{"formula": "BiPd2LaAs", "sg": "P4/nmm", "xc": "r2SCAN", "mean interband ε2 from 800 to 2500 nm": 33}
{"formula": "Y3IrAu2", "sg": "P4/mmm", "xc": "r2SCAN", "mean Bader basin volume (Y) [Å³]": 14.9, "mean Bader basin volume (Ir) [Å³]": 28.4, "mean Bader basin volume (Au) [Å³]": 29.4}
{"formula": "Ni3ScGe2", "sg": "P6/mmm", "xc": "r2SCAN", "plasma frequency [eV]": 4.30, "rms Fermi velocity [×10⁵ m/s]": 4.16, "resistivity times mean free path [×10⁻¹⁶ Ω m²]": 12.4, "lowest plasma frequency [eV]": 3.22, "highest plasma frequency [eV]": 5.90, "resistivity times mean free path along best axis [×10⁻¹⁶ Ω m²]": 7.66}
{"formula": "SnInScCl6", "sg": "P312", "xc": "r2SCAN+SOC", "valence spin splitting [meV]": 5, "valence spin splitting coefficient α [eV Å]": 0.06, "conduction spin splitting [meV]": 16}
{"formula": "NbScAs", "sg": "Pnma", "xc": "r2SCAN", "plasma frequency [eV]": 2.91, "rms Fermi velocity [×10⁵ m/s]": 3.77, "resistivity times mean free path [×10⁻¹⁶ Ω m²]": 22.4, "lowest plasma frequency [eV]": 2.30, "highest plasma frequency [eV]": 3.42, "resistivity times mean free path along best axis [×10⁻¹⁶ Ω m²]": 15.4}
{"formula": "PaNaSe2S", "sg": "Cmcm", "xc": "r2SCAN+rVV10 shifted to the HSE06 gap", "refractive index at long wavelengths": 2.66, "electronic permittivity": 7.07, "refractive index at 589 nm": 3.09, "birefringence at long wavelengths": 0.342, "birefringence at 589 nm": 0.533, "onset of direct absorption at 1 per μm [eV]": 2.37}
{"formula": "OsAl2", "sg": "I4/mmm", "xc": "r2SCAN", "shear modulus [GPa]": 157, "Young's modulus [GPa]": 376, "Poisson ratio": 0.20, "density [g/cm³]": 9.79, "hydrostatic bulk modulus [GPa]": 206, "universal anisotropy index": 0.33}
{"formula": "RhLiK2H6", "sg": "P-3m1", "xc": "r2SCAN", "electron density of states mass [m_e]": 1.9, "effective density of conduction states at 300 K [per cm³]": 6.3e+19, "distance to the next conduction band [eV]": 0.63, "distance to the next valence band [eV]": 0.00}
{"formula": "Ta3SbS8", "sg": "P63mc", "xc": "r2SCAN", "wavelength (dip in reflectance) [nm]": 550, "reflectance (dip in reflectance) [%]": 30}
{"formula": "AlNa2RbH6", "sg": "R3", "xc": "HSE06", "calculated band gap [eV]": 3.7}
{"formula": "Y2Co2GeSiC", "sg": "Cm", "xc": "r2SCAN", "bulk modulus [GPa]": 122}
{"formula": "Fe7Cr", "sg": "I4/mmm", "xc": "r2SCAN", "magnetic moment [μB/atom]": 1.9}
{"formula": "La2CuBi4", "sg": "P-4m2", "xc": "r2SCAN+rVV10", "interband ε2 (0.5 eV)": 41, "interband ε2 (0.75 eV)": 31, "interband ε2 (1 eV)": 19, "interband ε2 (1.25 eV)": 11, "interband ε2 (1.5 eV)": 7.9, "interband ε2 (2 eV)": 11}
{"formula": "Sc5SbSe4", "sg": "Immm", "xc": "r2SCAN", "wavelength (dip in reflectance) [nm]": 540, "reflectance (dip in reflectance) [%]": 21}
{"formula": "IrMoNb2", "sg": "P4/mmm", "xc": "r2SCAN", "width of hyperbolic range [eV]": 0.00, "mean interband ε2 from 800 to 2500 nm": 41}
{"formula": "Al3Cr", "sg": "Pm-3m", "xc": "r2SCAN", "magnetic moment [μB/atom]": 0.7}